DFT results

Task: estimate the HSE06 on r²SCAN geometries result for an O atom (bonded to 2 Ga and 1 Zn; 3.72 Å from the defect) at an O vacancy holding one H (charge -1; as H on metal; the missing O was bonded to 1 In, 1 Ga and 1 Zn; nearest metals In at 1.7 Å, Ga at 1.8 Å, Zn at 2.1 Å, Zn at 2.8 Å and Ga at 3.1 Å) in amorphous InGaZnO4 (cooled at 3 K/ps) (remark: such values missed their lab check; a learned potential made the glass; metals trap two of the electrons, and in HSE06 such forms are almost never as stable as charge +1).
Answer: quadrupole coupling C_Q of ¹⁷O 4.90 MHz

Q: What does r²SCAN-D4//PBE0-D3(BJ) give for the gas-phase reaction GaMe2(NHEt) → GaHMe2 + HN=CHMe (remark: not checked against measurements; the saddle lies below the separated products)?
A: The activation enthalpy at 298 K (one step) is 130.2 kJ/mol.

Task: estimate the transition-state theory on r²SCAN+rVV10 result for the reaction O-H* + MoCl5 → O-MoCl4* + HCl at a full inhibitor layer of butylphosphonic acid (bound by BuPO3H2 + OH* → PC4H10O3* + H2O; 3.4 per nm²) on a-SiO2 slab with 4.1 surface OH per nm² (A = 1.45 nm², P = 10 Pa) (remark: not checked against measurements; a higher saddle may lie on the way; from a constrained structure, not a true saddle; one patch of a glass that a learned potential made; the slab has a lower form; with estimated vibrations).
Answer: log10 of the net rate per site in s⁻¹, ignoring competing reactions (250 °C) -22.2, log10 of the net rate per site in s⁻¹, ignoring competing reactions (400 °C) -17.4 and log10 of the net rate per site in s⁻¹, ignoring competing reactions (550 °C) -14.3

Q: What does r2SCAN give for Rh on Hf's site in monoclinic HfO2 in P21/c (in its lowest form at each charge) (remark: the supercell may bias an open shell's anisotropy; not checked against measurements)?
A: The slope of the formation energy with tensile biaxial strain in the (001) plane (charge 0) is 107 meV/% and the slope of the formation energy with tensile strain under uniaxial stress along [100] (charge 0) is -2 meV/%.

Task: estimate the r²SCAN with a full core hole result for an O atom (neighbours Ga at 1.84 Å (which has 4 O), Ga at 1.86 Å (4 O), In at 2.16 Å (6 O)) in amorphous indium gallium zinc oxide with an atomic ratio of In:Ga:Zn = 1:3:2 (no defects, quench #4, broadening = 1 eV, energy calibrated to expt. ZnO peak) (remark: such values missed their lab check; a learned potential made the glass).
Answer: onset of the O K-edge absorption (where the cross-section reaches 0.25 Mb) 532.21 eV, centroid of the O K-edge absorption (over 528 to 548 eV) 539.04 eV, peak energy of the O K-edge absorption (1st of 4 peaks) 533.9 eV, peak energy of the O K-edge absorption (2nd of 4 peaks) 538.8 eV, peak energy of the O K-edge absorption (3rd of 4 peaks) 542.1 eV and peak energy of the O K-edge absorption (4th of 4 peaks) 547.0 eV

Q: What does r²SCAN+rVV10 give for the reaction N-H* + Ru(PhEt)(Et-chd) → N-Ru(Et-chd)(PhEt·H)* (Ru(PhEt)(Et-chd) = (1-ethyl-1,4-cyclohexadiene)(ethylbenzene)ruthenium) at a full inhibitor layer of acetic acid (bound by AcOH + NH2* → C2H3O2* + NH3; 4.3 per nm²), less one molecule per cell, on a-Si3N4 with 4.3 NH2/nm² and 4.3 NH/nm² (simulation cell cross-section 1.16 nm²) (remark: not checked against measurements; a spectator ligand has slipped on or left its metal; an unconfirmed saddle; its edge-sharing tetrahedra may be unusually reactive; one patch of a glass that a learned potential made; the slab has a lower form)?
A: The transition-state energy (relative to the separated reactants) is 1.74 eV and the shift of the transition-state energy by the inhibitor (inhibited less uninhibited surface, each at its best site) is 0.78 eV.

Q: What does r²SCAN+rVV10 on rescaled rev-vdW-DF2 geometries give for N diffusion into the Ru(0001) surface (most weakly bound atom of a 10.5 atoms/nm² N adlayer (6 per cell), the rest remaining adsorbed, from its most stable subsurface site within 2.15 Å of the surface to its most stable site at a depth of 2.15–4.3 Å) (remark: not checked against measurements)?
A: The overall barrier (without zero-point energy) is 1.74 eV.

Task: estimate the r²SCAN+rVV10 result for the perovskite phase of SrTiO3 (biaxially strained (110) film, ε = 0%, space group R3c) (remark: not checked against measurements; its symmetry isn't settled).
Answer: mean bond length of Sr 2.743 Å, shortest bond of Sr 2.647 Å, effective coordination number of Sr 11.7, largest displacement of Sr from its ideal site 0.04 Å, mean bond length of Ti 1.949 Å and shortest bond of Ti 1.917 Å

Q: What does r²SCAN+rVV10 give for the reaction Ru(tmm)(CO)3 → Ru(tmm)(CO)2* + CO* (Ru(tmm)(CO)3 = tricarbonyl(trimethylenemethane)ruthenium) at a full inhibitor layer of pivalic acid (bound by tBuCOOH → C5H9O2* + ½ H2; 3.4 per nm²), less one molecule per cell, on bare copper(111) (simulation cell cross-section 1.48 nm²) (remark: an unconfirmed saddle; the inhibitors move aside, over an unknown barrier)?
A: The reacting Ru-C distance at the transition state is 2.65 Å and the reacting C-Cu distance at the transition state is 1.88 Å.

Task: estimate the r2SCAN result for the Σ81 (778)[1-10] symmetric tilt grain boundary in bcc W (remark: not checked against measurements).
Answer: work of separation to the crystal's plain, relaxed faces 5.07 J/m² and work of cleaving the perfect crystal on the boundary's planes 7.76 J/m²

Task: estimate the PBE0-D3(BJ) on r²SCAN+rVV10 geometries result for the reaction Si-O + HBr → Si-Br + H-O of one molecule with one Si-O bond in low-k organosilicate glass (SiCOH) with a 2:3 CH3:Si ratio (Si27C18O45H54 supercell) (one typical bond, r = 1.62 Å, θ(Si–O–Si) = 139°, nearest neighbors of attacked Si: 4 O, of leaving O: 2 Si) (remark: not checked against measurements; the glass is a bond-switching model).
Answer: energy of the molecule beside the bond before it reacts (relative to the free gas and the empty glass) -0.41 eV

Q: What does r²SCAN+rVV10 on rescaled rev-vdW-DF2 geometries give for the Si-terminated ZrSi2(021) slab with one Mo atom substituted for Si in its uppermost atomic plane (axes c < a < b) (remark: the same calculation in rev-vdW-DF2 missed its lab check on pure metals)?
A: The substitution energy (Mo taken from solid Mo, Si returned to solid Si) is 2.88 eV and the segregation energy (from the like site 5.6 Å deep, negative if this site is favored) is 0.84 eV.